Calculated properties

compound  symmetry  case  method  remark  result
ordered Cs1.5Rb0.5NaAs  P3m1  -  HSE06 hybrid DFT  -  calculated Eg^dir 0.827 eV
HfTi5V2N4  Pm  -  HISS+SOC  -  density of states within about 0.4 eV of the Fermi energy 0.304 states/eV per atom
Y-Cu-Zn compound YCu4Zn2  I4/mmm  (100) facet, film thickness 6.4 Å  HSE06 hybrid DFT  -  density of states within about 0.2 eV of the Fermi energy 0.322 states/eV per atom
gold indium tin antimonide AuIn2Sn2Sb  R-3m  (11-20) facet, film thickness 10.7 Å  HSE06 hybrid DFT  -  calculated band gap 0.00 eV
strontium vanadium oxide SrVO3  P21/m  (010) facet, film thickness 7.9 Å  HLE17  doubtful  magnetic moment per atom 0.00 μ_B/atom
potassium lead phosphide KPbP  P63mc  (11-20) facet, film thickness 6.2 Å  HSE06 hybrid DFT  -  E_surf 0.40 J m-2
ordered Mg0.25Cd0.75Se0.75Te0.25  P3m1  point defect As_Se (site 3 of 3), 1 out of 12  DFT (PBEsol)  -  substitution energy 1.84 eV
Pt-Ni-Zn compound PtNi6Zn2  C2/m  (100) facet, film thickness 15.1 Å  HISS  doubtful: it includes the strain energy of another functional's geometry  E_surf 0.59 J m-2